crystal	system	method	remark	result
amorphous SiO₂ with 4.1 OH/nm²	reaction O-H* + SiHCl3 → O-SiCl3* + H2, 1.45 nm² supercell, gas pressure 10 Pa	transition-state theory on rev-vdW-DF2//r²SCAN+rVV10	this method missed its lab check on sticking probabilities; one patch of a glass that a learned potential made; the slab has a lower form; with estimated vibrations	log10 of the net rate per site in s⁻¹ at 150 °C, ignoring competing reactions -9.6; log10 of the net rate per site in s⁻¹ at 250 °C, ignoring competing reactions -8.1; log10 of the net rate per site in s⁻¹ at 350 °C, ignoring competing reactions -7.1; log10 of the net rate per site in s⁻¹ at 450 °C, ignoring competing reactions -6.3
bare TiN(100)	reaction SiMe3(NEt2) → C7H18NSi* + H* (by C-H scission, on the surface's metal atoms; SiMe3(NEt2) = (diethylamino)trimethylsilane), 1.16 nm² cell, gas at 10 Pa	transition-state theory on r²SCAN+rVV10	this method missed its lab check on sticking probabilities; assumes that the H is carried off; with estimated vibrations	log10 of the net rate per site in s⁻¹ at 150 °C, ignoring competing reactions -9.8; log10 of the net rate per site in s⁻¹ at 250 °C, ignoring competing reactions -8.2; log10 of the net rate per site in s⁻¹ at 350 °C, ignoring competing reactions -7.1; log10 of the net rate per site in s⁻¹ at 450 °C, ignoring competing reactions -6.3
amorphous HfO₂ with 6.7 OH/nm²	reaction AlMe3 → AlMe2* + Me* (AlMe3 = trimethylaluminium), 1.19 nm² supercell, gas pressure 10 Pa	transition-state theory on ωB97M-V//r²SCAN+rVV10	r2SCAN+rVV10 missed its lab check on sticking probabilities; one patch of a glass that a learned potential made; the product can fall back, so it assumes a further step that takes 1 s; with estimated vibrations	log10 of the net rate per site in s⁻¹ at 150 °C, ignoring competing reactions 0.3; log10 of the net rate per site in s⁻¹ at 250 °C, ignoring competing reactions 0.1; log10 of the net rate per site in s⁻¹ at 350 °C, ignoring competing reactions -1.5; log10 of the net rate per site in s⁻¹ at 450 °C, ignoring competing reactions -3.4
amorphous Si3N4 with 4.3 NH2 and 4.3 NH per nm²	reaction [C2H3O2]* + RuCp2 → C5H5* + [C2H3O2]Ru(C5H5) (RuCp2 = bis(cyclopentadienyl)ruthenium) at a full inhibitor layer of acetic acid (bound by AcOH + NH2* → C2H3O2* + NH3; 4.3 per nm²), less one molecule per cell,, 1.16 nm² cell, gas at 10 Pa	transition-state theory on ωB97M-V//r²SCAN+rVV10	not checked against measurements; from a constrained structure, not a true saddle; its edge-sharing tetrahedra may be unusually reactive; one patch of a glass that a learned potential made; the final products' energy is unknown; the slab has a lower form; with estimated vibrations	log10 of the net rate per site in s⁻¹ at 150 °C, ignoring competing reactions -49.4; log10 of the net rate per site in s⁻¹ at 250 °C, ignoring competing reactions -40.1; log10 of the net rate per site in s⁻¹ at 350 °C, ignoring competing reactions -33.7
wz-CoO(0001) with 5.7 bridging OH nm⁻², as a model of the native oxide on cobalt	reaction BuPO3H2 → O2P(OH)Bu* + H* (by O-H scission; BuPO3H2 = butylphosphonic acid), 1.40 nm² supercell, gas pressure 10 Pa	transition-state theory on optB88-vdW//r²SCAN+rVV10	r2SCAN+rVV10 missed its lab check on sticking probabilities; an upper limit; no saddle was found; this method nearly closes the oxide's gap	log10 of the net rate per site in s⁻¹ at 150 °C, ignoring competing reactions 4.3; log10 of the net rate per site in s⁻¹ at 250 °C, ignoring competing reactions 4.3; log10 of the net rate per site in s⁻¹ at 350 °C, ignoring competing reactions 4.2; log10 of the net rate per site in s⁻¹ at 450 °C, ignoring competing reactions 2.9
Ge(100)-(2×1):H with one H per dimer atom	reaction Ge-H* + GeCl4 → Ge-Cl* + GeHCl3, 1.28 nm² supercell, gas pressure 10 Pa	transition-state theory on rev-vdW-DF2//r²SCAN+rVV10	this method missed its lab check on sticking probabilities; with estimated vibrations	log10 of the net rate per site in s⁻¹ at 150 °C, ignoring competing reactions -7.9; log10 of the net rate per site in s⁻¹ at 250 °C, ignoring competing reactions -6.3; log10 of the net rate per site in s⁻¹ at 350 °C, ignoring competing reactions -5.2; log10 of the net rate per site in s⁻¹ at 450 °C, ignoring competing reactions -4.4
bare (111) face of copper	reaction [C6H5S]* + Hf(NMe2)4 → NMe2* + [C6H5S]Hf(NMe2)3 (Hf(NMe2)4 = tetrakis(dimethylamido)hafnium) at a full inhibitor layer of benzenethiol (bound by PhSH → C6H5S* + ½ H2; 5.4 per nm²), 1.48 nm² supercell, gas pressure 10 Pa	transition-state theory on r²SCAN+rVV10	not checked against measurements; a lower path may exist; an inhibitor lifts off the surface, over an unknown barrier; from a constrained structure, not a true saddle; the final products' energy is unknown; with estimated vibrations	log10 of the net rate per site in s⁻¹ at 150 °C, ignoring competing reactions -123.9; log10 of the net rate per site in s⁻¹ at 250 °C, ignoring competing reactions -101.3; log10 of the net rate per site in s⁻¹ at 350 °C, ignoring competing reactions -85.9
bare (111) face of iridium	reaction MoCl5 → MoCl4* + Cl*, 1.02 nm² supercell, gas pressure 10 Pa	transition-state theory on rev-vdW-DF2//r²SCAN+rVV10	this method missed its lab check on sticking probabilities; the product can fall back, so it assumes a further step that takes 1 s	log10 of the net rate per site in s⁻¹ at 150 °C, ignoring competing reactions 2.1; log10 of the net rate per site in s⁻¹ at 250 °C, ignoring competing reactions 1.8; log10 of the net rate per site in s⁻¹ at 350 °C, ignoring competing reactions 1.6; log10 of the net rate per site in s⁻¹ at 450 °C, ignoring competing reactions 1.4
amorphous Al₂O₃ with 7.2 OH/nm²	reaction O-H* + MoCl5 → O-MoCl4* + HCl at a full inhibitor layer of phenol (bound by phenol + OH* → C6H5O* + H2O; 3.6 per nm²), less one molecule per cell,, 1.11 nm² supercell, gas pressure 10 Pa	transition-state theory on optB88-vdW//r²SCAN+rVV10	not checked against measurements; one patch of a glass that a learned potential made; the slab has a lower form; with estimated vibrations	log10 of the net rate per site in s⁻¹ at 250 °C, ignoring competing reactions 3.6; log10 of the net rate per site in s⁻¹ at 400 °C, ignoring competing reactions 3.1; log10 of the net rate per site in s⁻¹ at 550 °C, ignoring competing reactions 2.5
bare (110) face of molybdenum	reaction GaCl3 → Ga* + Cl* + Cl* + Cl* (in which further bonds part too), 1.12 nm² supercell, gas pressure 10 Pa	transition-state theory on r²SCAN+rVV10	this method missed its lab check on sticking probabilities; a lower, reacted state exists; an upper limit; no saddle was found; other bonds change too	log10 of the net rate per site in s⁻¹ at 150 °C, ignoring competing reactions 4.3; log10 of the net rate per site in s⁻¹ at 250 °C, ignoring competing reactions 4.2; log10 of the net rate per site in s⁻¹ at 350 °C, ignoring competing reactions 4.2; log10 of the net rate per site in s⁻¹ at 450 °C, ignoring competing reactions 4.2
bare (110) face of tungsten	reaction HfCl4 → HfCl3* + Cl* at a full inhibitor layer of 1,2,4-triazole (bound by triazole → C2H3N3*; 2.7 per nm²), 1.48 nm² supercell, gas pressure 10 Pa	transition-state theory on rev-vdW-DF2//r²SCAN+rVV10	not checked against measurements; the product can fall back, so it assumes a further step that takes 1 s; with estimated vibrations	log10 of the net rate per site in s⁻¹ at 150 °C, ignoring competing reactions 4.0; log10 of the net rate per site in s⁻¹ at 250 °C, ignoring competing reactions 3.4; log10 of the net rate per site in s⁻¹ at 350 °C, ignoring competing reactions 0.9
m-ZrO₂(1̄11) hydroxylated with 4.5 bridging OH nm⁻²	reaction MoCl5 → MoCl4* + Cl* at a full inhibitor layer of bis(dimethylamino)dimethylsilane (bound by SiMe2(NMe2)2 + H* → SiC4H12N* + C2H7N; 2.3 per nm²), less one molecule per cell,, 1.33 nm² supercell, gas pressure 10 Pa	transition-state theory on HSE06-D3(BJ)//r²SCAN+rVV10	not checked against measurements; from a constrained structure, not a true saddle; in the adsorbed product the ligand only bridges to the surface; other bonds change too; the product can fall back, so it assumes a further step that takes 1 s; with estimated vibrations	log10 of the net rate per site in s⁻¹ at 250 °C, ignoring competing reactions -2.1; log10 of the net rate per site in s⁻¹ at 400 °C, ignoring competing reactions -1.6; log10 of the net rate per site in s⁻¹ at 550 °C, ignoring competing reactions -1.3
OH-terminated disordered RuO₂ layer on Ru(0001) at 3.8 OH/nm², modelling native ruthenium oxide	reaction MoCl5 → MoCl4* + Cl*, 1.57 nm² supercell, gas pressure 10 Pa	transition-state theory on r²SCAN+rVV10	this method missed its lab check on sticking probabilities; a lower path may exist; includes a change of the surface's moments; includes a rearrangement of the surface; one patch of a glass that a learned potential made; other bonds change too; the product can fall back, so it assumes a further step that takes 1 s	log10 of the net rate per site in s⁻¹ at 150 °C, ignoring competing reactions 0.8; log10 of the net rate per site in s⁻¹ at 250 °C, ignoring competing reactions 0.6; log10 of the net rate per site in s⁻¹ at 350 °C, ignoring competing reactions 0.5; log10 of the net rate per site in s⁻¹ at 450 °C, ignoring competing reactions 0.4
Si(100)-(2×1):H with one H per dimer atom	reaction PCl3 → PCl2* + Cl*, 1.18 nm² supercell, gas pressure 10 Pa	transition-state theory on rev-vdW-DF2//r²SCAN+rVV10	this method missed its lab check on sticking probabilities; with estimated vibrations	log10 of the net rate per site in s⁻¹ at 150 °C, ignoring competing reactions -14.7; log10 of the net rate per site in s⁻¹ at 250 °C, ignoring competing reactions -11.9; log10 of the net rate per site in s⁻¹ at 350 °C, ignoring competing reactions -10.0; log10 of the net rate per site in s⁻¹ at 450 °C, ignoring competing reactions -8.6
amorphous InGaZnO4 with 6.9 OH per nm²	reaction O-[C3H9Si]* + Ru(EtCp)2 → O-Ru(EtCp)* + [C3H9Si]EtCp (Ru(EtCp)2 = bis(ethylcyclopentadienyl)ruthenium) at a full inhibitor layer of (dimethylamino)trimethylsilane (bound by SiMe3(NMe2) + H* → SiC3H9* + C2H7N; 3.4 per nm²), 1.16 nm² cell, gas at 10 Pa	transition-state theory on HSE06-D3(BJ)//r²SCAN+rVV10	not checked against measurements; crowded by its periodic images; from a constrained structure, not a true saddle; one patch of a glass that a learned potential made; the final products' energy is unknown; the slab has a lower form; with estimated vibrations	log10 of the net rate per site in s⁻¹ at 150 °C, ignoring competing reactions -72.6; log10 of the net rate per site in s⁻¹ at 250 °C, ignoring competing reactions -59.0; log10 of the net rate per site in s⁻¹ at 350 °C, ignoring competing reactions -49.8